Crystal	System	Theory	Remark	Result
reaction Rh(CH2CHCH2)(CO)2* + O* → Rh(CH2CHCH2)(CO)* + CO2* on the Rh(100) surface	-	harmonic transition-state theory on optB88-vdW//rev-vdW-DF2	the same calculation in rev-vdW-DF2 missed its lab check on barriers; the saddle is only one stage's, and another may be higher; DFT didn't follow the whole path	log10 of the forward rate constant in s⁻¹ (200 °C, per site at unit coverages) 1.1; log10 of the forward rate constant in s⁻¹ (300 °C, per site at unit coverages) 3.1; log10 of the forward rate constant in s⁻¹ (400 °C, per site at unit coverages) 4.5; log10 of the backward rate constant in s⁻¹ (300 °C, per site at unit coverages) 7.5
SiIOC(CH3)(CHC(CH3)(O))* → acac* + SiI* over NiSi(010), Ni/Si termination, axes b < a < c	acac: acetylacetonate	harmonic transition-state theory on rev-vdW-DF2	this method missed its lab check on barriers	log10 of the forward rate constant in s⁻¹ (200 °C) 12.3; log10 of the forward rate constant in s⁻¹ (300 °C) 12.4; log10 of the forward rate constant in s⁻¹ (400 °C) 12.4; log10 of the backward rate constant in s⁻¹ (300 °C, per site at unit coverages) 9.6
SiH4(a) → SiH3(a) + H(a) on Si-terminated CoSi2(111) predosed to a coverage of 9.9 Cl atoms/nm²	slab cell with a surface area of 1.12 nm²	harmonic transition-state theory on r²SCAN+rVV10//rev-vdW-DF2	the same calculation in rev-vdW-DF2 missed its lab check on clean surfaces' barriers; the surface itself rearranges; the layer has a lower arrangement that the search missed; the layer rearranges into a higher form than its reference, and a lower one may exist; may include a further rebuilding of the surface	log10 of the forward rate constant in s⁻¹ (200 °C) -10.5; log10 of the forward rate constant in s⁻¹ (300 °C) -6.9; log10 of the forward rate constant in s⁻¹ (400 °C) -4.3
reaction Ni(EtCp)2* → Ni(cyclo[C(CHCH3)CHCHCHCH])(EtCp)* + H* on Al/Ni-terminated NiAl(110) precovered with 2.4 (EtCp) per nm²	slab cell with a surface area of 1.64 nm²	harmonic transition-state theory on optB88-vdW//rev-vdW-DF2	the same calculation in rev-vdW-DF2 missed its lab check on clean surfaces' barriers; the barrier may be too high, as the path starts above the reactants' lowest state; the layer rearranges into a higher form than its reference, and a lower one may exist; the search may have missed a lower arrangement of the layer; may be too fast, as any rise to the separated fragments isn't counted	log10 of the forward rate constant in s⁻¹ (200 °C) -5.3; log10 of the forward rate constant in s⁻¹ (300 °C) -2.2; log10 of the forward rate constant in s⁻¹ (400 °C) -0.1; log10 of the reaction probability per collision from the gas (300 °C, if the layer doesn't block it) -11.1
the reaction SiH4* + F* → SiH3* + HF* on Ru/Si-terminated CsCl-type RuSi(110) precovered with 12.3 F per nm²	0.97 nm² cell	harmonic transition-state theory on r²SCAN+rVV10//rev-vdW-DF2	the same calculation in rev-vdW-DF2 missed its lab check on clean surfaces' barriers; the surface itself rearranges; the layer rearranges into a lower form than its reference; an adsorbed state may be short-lived; only a state on top of the layer, and a chemisorbed one may have been missed; it may split as it lands; the layer has a lower arrangement that the search missed; may include a further rebuilding of the surface	log10 of the forward rate constant in s⁻¹ (200 °C, per site at unit coverages) -0.3; log10 of the forward rate constant in s⁻¹ (300 °C, per site at unit coverages) 1.6; log10 of the forward rate constant in s⁻¹ (400 °C, per site at unit coverages) 3.0
the reaction SiH3SiH2SiH2* → SiH3SiH2* + SiH2* on Mo/Si-terminated tetragonal MoSi2(110)	-	harmonic transition-state theory on rev-vdW-DF2	this method missed its lab check on barriers; a bond is so stretched that an adsorbate may be little more than its pieces	log10 of the forward rate constant in s⁻¹ (200 °C) 8.3; log10 of the forward rate constant in s⁻¹ (300 °C) 9.1; log10 of the forward rate constant in s⁻¹ (400 °C) 9.7
reaction Cu(P(CH3)3)(acac)* → Cu(CH3C(O)CHC(CH2)O)(P(CH3)3)* + H* on Al-terminated θ-CuAl2(001) precovered with 2.7 CH3CH(CH2)CH3 per nm²	1.83 nm² cell, acac: acetylacetonate	harmonic transition-state theory on r²SCAN+rVV10//rev-vdW-DF2	the same calculation in rev-vdW-DF2 missed its lab check on clean surfaces' barriers; the surface itself rearranges; a bond is so stretched that an adsorbate may be little more than its pieces; the layer rearranges into a higher form than its reference, and a lower one may exist; an adsorbed state may be short-lived; it may split as it lands; the search may have missed a lower arrangement of the layer; may be too fast, as any rise to the separated fragments isn't counted	log10 of the forward rate constant in s⁻¹ (200 °C) -4.7; log10 of the forward rate constant in s⁻¹ (300 °C) -1.6; log10 of the forward rate constant in s⁻¹ (400 °C) 0.6
CH3OH* → CH2OH* + H* on Ru(0001) precovered with 1.3 hfac nm⁻²	1.59 nm² cell, hfac: hexafluoroacetylacetonate	harmonic transition-state theory on RPBE//rev-vdW-DF2	-	log10 of the forward rate constant in s⁻¹ (200 °C) 3.1; log10 of the forward rate constant in s⁻¹ (300 °C) 4.6; log10 of the forward rate constant in s⁻¹ (400 °C) 5.7; log10 of the backward rate constant in s⁻¹ (300 °C, per site at unit coverages) 4.6
reaction Mo(PhEt)* → Mo* + PhEt* on Mo(321)	PhEt: ethylbenzene	harmonic transition-state theory on rev-vdW-DF2	this method missed its lab check on barriers; an adsorbate's ring lies on the surface, and has nearly left its metal; the barrier may be too low, as DFT didn't follow the whole path	log10 of the forward rate constant in s⁻¹ (200 °C) 3.9; log10 of the forward rate constant in s⁻¹ (300 °C) 5.6; log10 of the forward rate constant in s⁻¹ (400 °C) 6.7
the reaction TiCpCl3* → Ti(cyclo[CCHCHCHCH])Cl3* + H* on Si-terminated C49-TiSi2(021) (axes a < c < b)	-	harmonic transition-state theory on rev-vdW-DF2	this method missed its lab check on barriers; an adsorbed state has a lower form, perhaps behind a barrier; further bonds break past the saddle	log10 of the forward rate constant in s⁻¹ (200 °C) 4.1; log10 of the forward rate constant in s⁻¹ (300 °C) 5.5; log10 of the forward rate constant in s⁻¹ (400 °C) 6.4
reaction Al(Me-amd)Cl2* → Al(Me-amd)Cl* + Cl* on Al/Cu-terminated η2-CuAl(001) (axes b < c < a)	Me-amd: N,N'-dimethylacetamidinate	harmonic transition-state theory on optB88-vdW//rev-vdW-DF2	the same calculation in rev-vdW-DF2 missed its lab check on barriers	log10 of the forward rate constant in s⁻¹ (200 °C) 10.1; log10 of the forward rate constant in s⁻¹ (300 °C) 10.5; log10 of the forward rate constant in s⁻¹ (400 °C) 10.8; log10 of the backward rate constant in s⁻¹ (300 °C, per site at unit coverages) 5.3; log10 of the reaction probability per collision from the gas (300 °C) 0.0
surface dissociation step CH3N* + * → CH2N* + H* on Si/Ti-terminated Ti5Si3(0001)	-	harmonic transition-state theory on r²SCAN+rVV10//rev-vdW-DF2	the same calculation in rev-vdW-DF2 missed its lab check on barriers; run without spin, with rev-vdW-DF2's change with spin added; the program warned about an electronic state	log10 of the forward rate constant in s⁻¹ (200 °C) 4.8; log10 of the forward rate constant in s⁻¹ (300 °C) 6.2; log10 of the forward rate constant in s⁻¹ (400 °C) 7.2; log10 of the backward rate constant in s⁻¹ (300 °C, per site at unit coverages) -0.7